First-principles data

alpha-quartz SiO₂, C_O defect, ground-state structure at each charge state q / DFT-HSE06 (remark: energies and stresses disagree on it; not checked against measurements) / pressure coefficient of the transition level's height above the valence band (-1/-2): -45 meV/GPa / pressure coefficient of the transition level's depth below the conduction band (-1/-2): 150 meV/GPa